First-principles data

| formula | system | theory | remark | result |
|---|---|---|---|---|
| aqueous [GeF$_2$(OH)$_4$]²⁻ ion | octahedral, S = 0 | B3LYP-D4/C-PCM with no outer waters | - | bond length r(O-H) at the H bearing the most positive charge 0.968 Å; zero-point vibrational energy (ZPVE) 149.0 kJ mol⁻¹; Ge coordination number 6 |
| [MoO$_2$(H$_2$PO$_4$)(OH)(H$_2$O)$_2$] in water | distorted octahedral, singlet, ligand bound by 1 phosphoryl O, protonated at phosphoryl O ×2; ligand, in any protonation state: phosphate | B3LYP-D4/C-PCM with no outer waters | - | bond length r(O-H) at the H bearing the most positive charge 0.973 Å; zero-point vibrational energy (ZPVE) 285.3 kJ mol⁻¹; Mo coordination number 6 |
| aqueous-phase [Ir(NH$_2$OH)(H$_2$O)$_5$]3+ | octahedral, singlet, ligand bound by 1 amine N, protonated at O on N; ligand, in any protonation state: hydroxylamine | B3LYP-D4/C-PCM with no outer waters | - | bond length r(O-H) at the H bearing the most positive charge 0.976 Å; zero-point vibrational energy (ZPVE) 460.3 kJ mol⁻¹; Ir coordination number 6 |
| [Ni(C$_2$F$_3$O$_2$)(H$_2$O)$_5$]+ in aqueous media | octahedral, triplet, ligand bound by 1 carboxyl O; ligand, in any protonation state: trifluoroacetate | B3LYP-D4/C-PCM with no outer waters | - | bond length r(O-H) at the H bearing the most positive charge 0.972 Å; zero-point vibrational energy (ZPVE) 399.0 kJ mol⁻¹; Ni coordination number 6 |
| aqueous [ReO3F(OH)]⁻ | distorted trigonal bipyramidal, singlet | B3LYP-D4/C-PCM with no outer waters | - | bond length r(O-H) at the H bearing the most positive charge 0.973 Å; zero-point vibrational energy (ZPVE) 65.4 kJ mol⁻¹; Re coordination number 5 |
| aqueous [Mg(C6H5O7)(H2O)3]⁻ | octahedral, singlet, ligand bound by 1 alcohol OH and 2 carboxyl O, protonated at coordinated alcohol O; ligand, in any protonation state: citrate | B3LYP-D4/C-PCM with no outer waters | - | bond length r(O-H) at the H bearing the most positive charge 0.970 Å; zero-point vibrational energy (ZPVE) 501.3 kJ mol⁻¹; Mg coordination number 6 |
| [Ce(C$_6$H$_4$O$_2$)(OH)(H$_2$O)$_4$] in water | distorted pentagonal bipyramidal, doublet, ligand bound by 2 phenolic O; ligand, in any protonation state: catecholate | B3LYP-D4/C-PCM with no outer waters | - | bond length r(O-H) at the H bearing the most positive charge 0.970 Å; zero-point vibrational energy (ZPVE) 498.5 kJ mol⁻¹; Ce coordination number 7 |
| Te(C$_6$H$_5$O$_7$)(OH)$_4$⁻ (aq) | octahedral, singlet, ligand bound by 1 alcohol O and 1 carboxyl O, protonated at carboxyl O; ligand, in any protonation state: citrate | B3LYP-D4/C-PCM with no outer waters | - | bond length r(O-H) at the H bearing the most positive charge 0.976 Å; zero-point vibrational energy (ZPVE) 451.9 kJ mol⁻¹; Te coordination number 6 |
| [SnF(OH)(H$_2$O)$_2$] in water | seesaw-shaped, spin multiplicity 1 | B3LYP-D4/C-PCM with no outer waters | - | bond length r(O-H) at the H bearing the most positive charge 0.972 Å; zero-point vibrational energy (ZPVE) 158.8 kJ mol⁻¹; Sn coordination number 4 |
| AsOCl(OH)⁻ (aq) | three-coordinate pyramidal, singlet | B3LYP-D4/C-PCM with no outer waters | - | bond length r(O-H) at the H bearing the most positive charge 0.974 Å; zero-point vibrational energy (ZPVE) 42.8 kJ mol⁻¹; As coordination number 3 |
| [Fe(C$_2$O$_4$)(H$_2$O)$_4$] in water | octahedral, quintet, ligand bound by 2 carboxyl O; ligand, in any protonation state: oxalate | B3LYP-D4/C-PCM with no outer waters | - | bond length r(O-H) at the H bearing the most positive charge 0.971 Å; zero-point vibrational energy (ZPVE) 320.3 kJ mol⁻¹; Fe coordination number 6 |
| [In(C$_4$H$_4$O$_5$)(H$_2$O)$_3$]+ in aqueous media | octahedral, singlet, ligand bound by 1 alcohol OH and 2 carboxyl O, protonated at coordinated alcohol O; ligand, in any protonation state: L-malate | B3LYP-D4/C-PCM with no outer waters | - | bond length r(O-H) at the H bearing the most positive charge 0.974 Å; zero-point vibrational energy (ZPVE) 425.3 kJ mol⁻¹; In coordination number 6 |
| [Ru(C$_5$H$_{10}$NO$_2$S)(H$_2$O)$_3$]²⁺ in aqueous solution | octahedral, doublet, ligand bound by 1 amine N, 1 carboxyl O and 1 thioether S; ligand, in any protonation state: L-methioninate | B3LYP-D4/C-PCM with no outer waters | - | bond length r(O-H) at the H bearing the most positive charge 0.973 Å; zero-point vibrational energy (ZPVE) 620.1 kJ mol⁻¹; Ru coordination number 6 |
| [Cu(C$_4$H$_4$O$_6$)(H$_2$O)$_3$] in water | octahedral, doublet, ligand bound by 1 alcohol OH and 2 carboxyl O, protonated at alcohol O and coordinated alcohol O; ligand, in any protonation state: L-tartrate | B3LYP-D4/C-PCM with no outer waters | - | bond length r(O-H) at the H bearing the most positive charge 0.972 Å; zero-point vibrational energy (ZPVE) 433.5 kJ mol⁻¹; Cu coordination number 6 |
| [Ru(CH$_3$N$_5$)(OH)$_2$(H$_2$O)$_3$]+ in aqueous media | octahedral, doublet, ligand bound by 1 ring N, protonated at ring N; ligand, in any protonation state: 5-aminotetrazolate | B3LYP-D4/C-PCM with no outer waters | - | bond length r(O-H) at the H bearing the most positive charge 0.972 Å; zero-point vibrational energy (ZPVE) 443.9 kJ mol⁻¹; Ru coordination number 6 |
| [Fe(NH$_3$)$_4$(H$_2$O)$_2$]²⁺ in aqueous solution | octahedron, 2S+1 = 5 | B3LYP-D4/C-PCM with no outer waters | a species may have a lower form | bond length r(O-H) at the H bearing the most positive charge 0.970 Å; zero-point vibrational energy (ZPVE) 520.6 kJ mol⁻¹; Fe coordination number 6 |
| [Co(C$_4$H$_4$O$_5$)(H$_2$O)$_3$] in water | octahedral, quartet, ligand bound by 1 alcohol OH and 2 carboxyl O, protonated at coordinated alcohol O; ligand, in any protonation state: L-malate | B3LYP-D4/C-PCM with no outer waters | - | bond length r(O-H) at the H bearing the most positive charge 0.971 Å; zero-point vibrational energy (ZPVE) 422.2 kJ mol⁻¹; Co coordination number 6 |
| [WO$_2$(C$_6$H$_5$O$_3$)(OH)(H$_2$O)] in water | distorted octahedral, singlet, ligand bound by 1 carbonyl O and 1 phenolic O; ligand, in any protonation state: maltolate | B3LYP-D4/C-PCM with no outer waters | - | bond length r(O-H) at the H bearing the most positive charge 0.972 Å; zero-point vibrational energy (ZPVE) 384.3 kJ mol⁻¹; W coordination number 6 |
| [Ni(C$_6$H$_6$O$_7$)(H$_2$O)$_3$] in water | octahedral, triplet, ligand bound by 1 alcohol OH and 2 carboxyl O, protonated at carboxyl O and coordinated alcohol O; ligand, in any protonation state: citrate | B3LYP-D4/C-PCM with no outer waters | - | bond length r(O-H) at the H bearing the most positive charge 0.978 Å; zero-point vibrational energy (ZPVE) 537.0 kJ mol⁻¹; Ni coordination number 6 |
| aqueous [Au(C3H4N2)(H2O)]⁺ | linear, singlet, ligand bound by 1 ring N, protonated at ring N; ligand, in any protonation state: imidazole | B3LYP-D4/C-PCM with no outer waters | - | bond length r(O-H) at the H bearing the most positive charge 0.974 Å; zero-point vibrational energy (ZPVE) 260.2 kJ mol⁻¹; Au coordination number 2 |
| [Sn(HO$_2$)$_2$(OH)$_2$(H$_2$O)$_2$] in water | octahedral, singlet, ligand bound by 2 O, protonated at O ×2; ligand, in any protonation state: peroxide | B3LYP-D4/C-PCM with no outer waters | - | bond length r(O-H) at the H bearing the most positive charge 0.973 Å; zero-point vibrational energy (ZPVE) 288.3 kJ mol⁻¹; Sn coordination number 6 |
| [Zn(NH$_3$)(OH)(H$_2$O)$_3$]+ in aqueous media | trigonal bipyramid, spin singlet | B3LYP-D4/C-PCM with no outer waters | - | bond length r(O-H) at the H bearing the most positive charge 0.971 Å; zero-point vibrational energy (ZPVE) 322.0 kJ mol⁻¹; Zn coordination number 5 |
| NbO(C$_2$H$_4$NO$_2$)(OH)$_3$⁻ (aq) | distorted octahedral, singlet, ligand bound by 1 amine N and 1 carboxyl O; ligand, in any protonation state: glycinate | B3LYP-D4/C-PCM with no outer waters | - | bond length r(O-H) at the H bearing the most positive charge 0.970 Å; zero-point vibrational energy (ZPVE) 290.4 kJ mol⁻¹; Nb coordination number 6 |
| [VCl$_5$(H$_2$O)] in water | octahedral, S = 0 | B3LYP-D4/C-PCM with no outer waters | - | bond length r(O-H) at the H bearing the most positive charge 0.973 Å; zero-point vibrational energy (ZPVE) 83.3 kJ mol⁻¹; V coordination number 6 |
| aqueous [Si(C3H2O4)(OH)4]²⁻ | trigonal bipyramidal, singlet, ligand bound by 1 carboxyl O; ligand, in any protonation state: malonate | B3LYP-D4/C-PCM with no outer waters | - | bond length r(O-H) at the H bearing the most positive charge 0.968 Å; zero-point vibrational energy (ZPVE) 295.2 kJ mol⁻¹; Si coordination number 5 |
| [Ga(C$_2$H$_4$NO$_2$)(OH)(H$_2$O)$_3$]+ in aqueous media | octahedral, singlet, ligand bound by 1 amine N and 1 carboxyl O; ligand, in any protonation state: glycinate | B3LYP-D4/C-PCM with no outer waters | - | bond length r(O-H) at the H bearing the most positive charge 0.973 Å; zero-point vibrational energy (ZPVE) 416.6 kJ mol⁻¹; Ga coordination number 6 |
| aqueous [Si(C3H2O4)(OH)3]⁻ | trigonal bipyramidal, singlet, ligand bound by 2 carboxyl O; ligand, in any protonation state: malonate | B3LYP-D4/C-PCM with no outer waters | - | bond length r(O-H) at the H bearing the most positive charge 0.968 Å; zero-point vibrational energy (ZPVE) 261.9 kJ mol⁻¹; Si coordination number 5 |
| aqueous [Y(HO2)2(H2O)5]⁺ | distorted tricapped trigonal prismatic, singlet, ligand bound by 2 O and 2 OH, protonated at coordinated O ×2; ligand, in any protonation state: peroxide | B3LYP-D4/C-PCM with no outer waters | - | bond length r(O-H) at the H bearing the most positive charge 0.971 Å; zero-point vibrational energy (ZPVE) 400.4 kJ mol⁻¹; Y coordination number 9 |
| [Co(C$_5$H$_8$NO$_2$)(H$_2$O)$_4$]+ in aqueous media | octahedral, quartet, ligand bound by 1 amine N and 1 carboxyl O; ligand, in any protonation state: L-prolinate | B3LYP-D4/C-PCM with no outer waters | - | bond length r(O-H) at the H bearing the most positive charge 0.971 Å; zero-point vibrational energy (ZPVE) 609.8 kJ mol⁻¹; Co coordination number 6 |
| [Ga(C$_2$H$_3$O$_2$)(H$_2$O)$_5$]²⁺ in aqueous solution | octahedral, singlet, ligand bound by 1 carboxyl O; ligand, in any protonation state: acetate | B3LYP-D4/C-PCM with no outer waters | - | bond length r(O-H) at the H bearing the most positive charge 0.973 Å; zero-point vibrational energy (ZPVE) 466.1 kJ mol⁻¹; Ga coordination number 6 |
| C$_4$H$_4$O$_4$(aq) | singlet, protonated at carboxyl O ×2; ligand, in any protonation state: maleate | B3LYP-D4/C-PCM with no outer waters | - | bond length r(O-H) at the H bearing the most positive charge 0.978 Å; zero-point vibrational energy (ZPVE) 214.4 kJ mol⁻¹ |
| [Ti(SO$_3$)(OH)$_2$(H$_2$O)$_2$] in water | distorted octahedral, singlet, ligand bound by 2 O; ligand, in any protonation state: sulfite | B3LYP-D4/C-PCM with no outer waters | - | bond length r(O-H) at the H bearing the most positive charge 0.972 Å; zero-point vibrational energy (ZPVE) 229.1 kJ mol⁻¹; Ti coordination number 6 |